Task: estimate the r2SCAN result for Li3Ni2As2Cl in I4/mmm, tetragonal.
Answer: mass density 4.28 g/cm³, decomposition energy ΔEd (compound minus competing phases) 68 meV/atom, cohesive energy 3.51 eV per atom and DOS at the Fermi level 0.57 per eV per atom

Q: What does r2SCAN give for TaMoO4 in P2/c, monoclinic?
A: The mass density is 8.08 g/cm³, the decomposition energy ΔEd (compound minus competing phases) is 38 meV/atom and the cohesive energy is 6.71 eV per atom.